Calculated properties

Ti2Pd2InSb (Fdd2), Cd_In center, on 1 of 4 sublattice sites
functional: GGA-PBEsol
remark: doubtful: the moment doesn't fit the electron count, so bands are partly filled on this k-mesh
calculated largest eigenvalue gap in the neighborhood of the Fermi level: 0.430 eV
calculated ε(lowest unoccupied) − ε(highest occupied): 0.000 eV

WMo3Se6Te2 (Cm), Va_Se^{0} center (site 6 of 6), supercell size: 24 atoms
functional: B3PW91
calculated largest eigenvalue gap in the neighborhood of the Fermi level: 1.169 eV
calculated ε(lowest unoccupied) − ε(highest occupied): 1.169 eV

Ba3GeO5 (P-43m)
functional: r²SCANh
calculated largest eigenvalue gap in the neighborhood of the Fermi level: 3.648 eV
calculated ε(lowest unoccupied) − ε(highest occupied): 3.648 eV

ScSb3Se4Te2, ultrathin sheet
functional: HSE
calculated largest eigenvalue gap in the neighborhood of the Fermi level: 1.327 eV
calculated ε(lowest unoccupied) − ε(highest occupied): 1.327 eV